DFT results

near-interface N vacancy in SiO2/Si3N4, 6.2 Å from interface 2 in a-Si3N4, coordinated by 3 Si by TASK (remark: one site in one model; a metastable level in HSE06; the glass itself may hold the carrier; includes a wider rearrangement of the stack; not converged with the cell's size; the same calculation in HSE06 missed its lab check) -> (+3/+2) charge transition level above the VBM of amorphous Si3N4 0.04 eV